DFT results

W_5 cluster on the clean RuAl(110) surface (most stable structure located, not reacted with the substrate) was studied in RPBE (remark: the same calculation in r2SCAN+rVV10 missed its lab check), where its island binding energy per atom with respect to well-separated adatoms (> 0 if bound) equals 0.53 eV, its single-atom removal energy, referenced to an isolated adatom on the surface equals 1.28 eV, its energy per atom relative to the bulk metal equals 1.42 eV, its average energy per atom needed to remove all atoms of the cluster from the surface to vacuum as free atoms equals 6.24 eV and its E_3 + E_2 − EN (adsorbed clusters, N the total number of atoms) equals 1.51 eV.
Within HSE06 (relaxed in HSE06), H_O in a-SnZnO (Sn:Zn = 1:1) (remark: a learned potential made the glass; not checked against measurements; the RPA puts such levels lower in energy; some of its traps are shallow in r2SCAN, and may ionise in a larger cell) is found to have a standard deviation over sites of the Fermi level at which charge states +1 and -1 have equal formation energy of 0.36 eV and a σ of ε(+1/-1) over sites, after any downhill hop at each charge of 0.23 eV.
Within RPBE//rev-vdW-DF2, the splitting of surface-bound Si2H6 into adsorbed SiH3SiH2 and one hydrogen adatom on the silicon-terminated (10-12) face of NbSi2 precovered with 5.2 iodine atoms per square nanometer (periodic surface cell of 1.53 square nanometres) (remark: the layer rearranges into a higher form than its reference, and a lower one may exist; no saddle, as the path falls straight to the products) is found to have an energy at the proposed path's maximum minus that of the non-interacting adsorbed products of 0.68 eV.
substitutional Co on the Sc sublattice at the Σ11 (113)[1-10] symmetric tilt boundary in L12 Al3Sc (1.81 solutes per nm² of boundary) was studied in r2SCAN (remark: the functionals differ on the solute's moment), where its magnetic moment of the Co impurity equals 1.06 μ_B.
Within r2SCAN, near-interface V_O, monoclinic ZrO2(001) on amorphous SiO2 (2.6 Å from interface 2 on the m-ZrO2 side, 4-fold Zr-coordinated site) (remark: one site in one model; the same calculation in HSE06 missed its lab check) is found to have a trap level Et(+2/+1) above EV of monoclinic ZrO2 of 3.04 eV and a trap level Et(+1/0) above EV of monoclinic ZrO2 of 3.25 eV.
The B-As pair (B_Ga–As_N) in wurtzite GaN in P63mc, #186 (charge +2, C1 symmetry, local vibrational mode: the 8th highest of 8, mostly of atoms other than the defect's B, in a phonon gap) was studied in r2SCAN (remark: its lab check passed, but had no case like this), where its change in harmonic wavenumber when the defect's boron-11 atom is replaced by boron-10 equals 0.9 cm-1.
Within r2SCAN on r2SCAN+rVV10 geometries, one N2 molecule in glassy TiSi2O6 (at one cell's bottleneck, in a ring of 2 Ti, 4 Si and 6 O atoms, centred 1.89 Å from the nearest atom of the undisturbed glass, closest contact N to O 2.52 Å) (remark: not checked against measurements; a learned potential made the glass) is found to have an Ea for permeation (highest transition state on the easiest route through the glass vs. the free gas) of 1.33 eV and an ETS − E_min for diffusion (TS: highest point of the easiest path through the glass, min: lowest-energy site) of 1.37 eV.
the gas-phase metathesis reaction Sn(N(CH3)2)4 + Si2H6 ⟶ SnH(N(CH3)2)3 + CH3N(CH3)SiH2SiH3 was studied in PW6B95-D3(BJ)//ωB97X-D3(BJ) (remark: not checked against measurements), where its enthalpy change from reactants to products at 298 K equals -38.2 kJ mol⁻¹.
the dissociation of adsorbed SiCl3I into adsorbed SiCl2I and Cl on the Co/Si-terminated CoSi2(110) surface was studied in harmonic transition-state theory on r2SCAN+rVV10//rev-vdW-DF2 (remark: the same calculation in rev-vdW-DF2 missed its lab check on barriers; a lower path, on which other bonds change too, may exist), where its lg(k_fwd/s⁻¹) at 200 °C equals 2.4, its lg(k_fwd/s⁻¹) at 300 °C equals 4.3, its lg(k_fwd/s⁻¹) at 400 °C equals 5.7, its lg(k_rev/s⁻¹) at 300 °C, site-normalised, unit coverages equals -7.7 and its log10 γ at 300 °C, γ = reaction probability per gas-surface collision equals -5.7.
Within PBEsol, La lattice sites left vacant at random in LaSi2 in I41/amd, #141 (defect-to-lattice-site ratio 6.2:100, corresponding to 19% of the lanthanum positions) (remark: from only two cells) is found to have a d_min(La–La) of 3.97 Å, a closest La···Si contact of 3.03 Å and a d_min(Si–Si) of 2.29 Å.
Within HSE06 on r2SCAN geometries, an O atom (neighbours In at 2.10 Å (which has 5 O), In at 2.12 Å (6 O), In at 2.13 Å (5 O), In at 2.56 Å (6 O); 2.59 Å from the defect) at interstitial H (charge -1; as H on metal; nearest metals Ga at 1.5 Å, In at 2.5 Å, Ga at 2.6 Å, Ga at 3.1 Å and In at 3.4 Å) in amorphous In-Ga oxide (In:Ga = 2:1) (remark: such values missed their lab check; a learned potential made the glass; usually not the lowest form at this charge; includes a lasting rearrangement of the glass) is found to have a C_Q (e²qQ/h) of ¹⁷O of 3.79 MHz and an asymmetry ηQ of the quadrupole coupling tensor of 0.12.
A Ce-on-Hf substitution in hafnon (HfSiO4) was studied in DD-RSH-CAM (remark: less sure for a partly filled d or f shell; not checked against measurements), where its (0/1-) defect level above the top of the valence band equals 4.98 eV and its (0/1-) defect level below the bottom of the conduction band equals 3.91 eV.
The O atom (of those within 4 Å) whose 1s level changes most at an O vacancy (charge 0) in amorphous InGaZnO4 with a low mass density of 5.53 g cm⁻³ was studied in r2SCAN with half a core hole (remark: such values missed their lab check; a learned potential made the glass; some sites may ionize in a larger cell; some sites include a lasting rearrangement of the glass), where its average shift in the center of gravity of the O K-edge absorption relative to the same atom without the defect (4 sites with 1 In and 2 Ga nearest neighbors) equals -0.05 eV and its O K-edge NEXAFS centroid shift from the defect-free reference at the same atom, averaged over 7 sites with 1 In, 1 Ga and 1 Zn nearest neighbors equals -0.11 eV.
The Cu-C pair (Cu_i–C_O) in alpha-quartz SiO2 in P3221, #154 (μ_tot(q = 0) = 1 μB, μ_tot(q = -1) = 0 μB, q = -1 in a metastable atomic configuration) was studied in DD-r2SCAN + one-dimensional multiphonon theory with HSE06 coupling (remark: depends on where the coupling is taken; such values missed their lab check badly, and real capture can be far faster), where its electron capture cross-section σn at 300 K via direct multiphonon emission, defect charge q = 0 before capture equals 2.2e-22 cm².
an B atom at an interstitial site inside a suspended 1T-HfS2 monolayer was studied in HSE06 (remark: a charge is only barely stable; such values missed their lab check), where its (0/1-) defect level above the top of the valence band equals 2.07 eV, its (0/1-) defect level below the bottom of the conduction band equals 0.11 eV and its ε(0/-1) vs. vacuum equals -4.99 eV.
An In atom (bonded to 5 O; 3.21 Å from the defect) at an O vacancy holding two H (charge 0; as two H on metals; the missing O was bonded to 1 In and 2 Ga; nearest metals Ga at 2.0 Å, In at 2.1 Å, Ga at 2.5 Å, In at 3.0 Å and Ga at 3.4 Å) in amorphous In-Ga-Zn oxide (In:Ga:Zn = 2:3:1) was studied in HSE06 on r2SCAN geometries (remark: such values missed their lab check, which had only other elements; a learned potential made the glass), where its nuclear quadrupole interaction constant C_Q(¹¹⁵In) equals 151 MHz.